First-principles data

Compound	Symmetry	Functional	Result
tetragonal Ca3In2Mg	No. 123	r²SCAN	mean Bader charge (Ca) 1.28 e; mean Bader charge (Mg) -0.88 e; mean Bader charge (In) -1.48 e
monoclinic GaPt3Ti	No. 15	r²SCAN	mean Bader charge (Ti) 1.62 e; mean Bader charge (Pt) -0.77 e; mean Bader charge (Ga) 0.69 e
HfMnAl	Imma	r²SCAN	mean Bader charge (Hf) 1.05 e; mean Bader charge (Mn) -0.93 e; mean Bader charge (Al) -0.11 e
BaRh12B6	R-3m	r²SCAN	mean Bader charge (Ba) 1.32 e; mean Bader charge (Rh) -0.12 e; mean Bader charge (B) 0.02 e
La8RhIr4	R-3m	r²SCAN	mean Bader charge (La) 1.16 e; mean Bader charge (Rh) -1.61 e; mean Bader charge (Ir) -1.91 e
Ag8In2Ga	C2/m	r²SCAN	mean Bader charge (Ag) -0.12 e; mean Bader charge (In) 0.36 e; mean Bader charge (Ga) 0.24 e
orthorhombic Fe2N4Sr3	No. 52	r²SCAN	mean Bader charge (Sr) 1.43 e; mean Bader charge (Fe) 1.20 e; mean Bader charge (N) -1.68 e
orthorhombic Ag2MnPd3	No. 65	r²SCAN	mean Bader charge (Mn) 0.91 e; mean Bader charge (Pd) -0.35 e; mean Bader charge (Ag) 0.07 e
triclinic C12H8F2N2O2	No. 2	r2SCAN+rVV10	mean Bader charge (C) 0.40 e; mean Bader charge (H) 0.21 e; mean Bader charge (O) -1.24 e; mean Bader charge (N) -1.32 e; mean Bader charge (F) -0.68 e
triclinic Fe8O9	No. 2	r2SCAN+U	mean Bader charge (Fe) 1.55 e; mean Bader charge (O) -1.37 e
orthorhombic CaPtZn3	No. 63	r²SCAN	mean Bader charge (Ca) 1.45 e; mean Bader charge (Pt) -1.43 e; mean Bader charge (Zn) -0.01 e
cubic NiRhSr2Zn6	No. 225	r²SCAN	mean Bader charge (Sr) 1.40 e; mean Bader charge (Ni) -0.75 e; mean Bader charge (Rh) -1.15 e; mean Bader charge (Zn) -0.15 e
C8H14S4	P-1	r2SCAN+rVV10	mean Bader charge (C) -0.07 e; mean Bader charge (H) 0.05 e; mean Bader charge (S) -0.02 e
tetragonal AgAs2Sc	No. 129	r²SCAN	mean Bader charge (Sc) 1.64 e; mean Bader charge (Ag) 0.02 e; mean Bader charge (As) -0.83 e
tetragonal F6Mg2Mn	No. 136	r2SCAN+U	mean Bader charge (Mg) 1.80 e; mean Bader charge (Mn) 1.66 e; mean Bader charge (F) -0.88 e
Rb5O2F	Cmcm	r2SCAN+rVV10	mean Bader charge (Rb) 0.77 e; mean Bader charge (O) -1.49 e; mean Bader charge (F) -0.89 e